Compound	Case	Functional	Remark	Initial-state Bader charge of Zr (no core hole) [e]	Bader charge on Zr in the core-hole state, including the charge of the hole [e]
hydroxylated monoclinic ZrO2(-111), with 4.5 bridging OH per nm²	surface Zr atom (bonded to 6 O, and to N of the adsorbate; 1.5 Å below the adsorbate-free surface's top heavy atom) beside reacted Hf(NEtMe)4 (turned into C12H33HfN4 (with H from the slab, on O and Zr)), coverage 0.75 per nm²	r2SCAN on r2SCAN+rVV10 geometries	other products may be lower	2.62	2.62